compound, method, remark, energy of substitutional Zn above the most favourable Zn configuration there [eV], excess energy of the Zn_Mo–V_Mo defect complex over the most favorable Zn state there [eV]
Zn migration in bulk Mo, GGA-PBEsol, the same calculation in r2SCAN missed its lab check, 0.00, 2.82